Computed values

## NaKAuAs (Ama2)
HSEsol+SOC results
computed band gap: 1.15 eV

## rhombohedral Ga2SeS (R3m, rhombohedral)
r2SCAN+rVV10 results
volume: 23.0 Å³/atom

## tetragonal Cs2MgH4 (I4/mmm, tetragonal), (100) in-plane biaxial strain of +2.4%, no out-of-plane cell relaxation
GLLB-SC results
computed band gap: 6.31 eV

## 3R-molybdenum diselenide (R3m, rhombohedral), +1.5% strain along the [11-20] axis, no transverse cell relaxation
r2SCAN+D3(BJ) results
mean distance to the nearest neighbour: 2.525 Å
shortest distance from Mo to its first shell of neighbours: 2.525 Å
longest distance from Mo to its first shell of neighbours: 2.536 Å

## rhombohedral YScIn2N4 (R-3m, rhombohedral)
r2SCAN meta-GGA results
volume: 12.8 Å³/atom

## Ca2NF (Fd-3m)
r2SCAN+D3(BJ)-ATM results
remark: doubtful: it includes the strain energy of another functional's geometry
energy of formation: -2.32 eV/atom

## tetragonal IrRu (I41/amd, tetragonal)
PBEsol+DMFT results
computed band gap: 0.00 eV

## tetragonal KC2S2 (I4/mmm, tetragonal)
r2SCAN+D3(BJ) results
lowest optical phonon at the zone centre (negative if imaginary): 57.60 cm⁻¹
mean electronic relative permittivity: 3.643
long-wavelength refractive index (mean over directions): 1.909
birefringence (extraordinary less ordinary index): -0.491